DFT results

Q: What does PBEsol give for IrPO₄ (I4₁md, no. 109)?
A: The volume is 9.4 Å³/atom.

Q: What does PBEsol give for HfSnGe2O8 (I-4) (remark: without LO-TO splitting)?
A: The maximum zone-center phonon frequency (no LO-TO splitting) is 766 cm-1.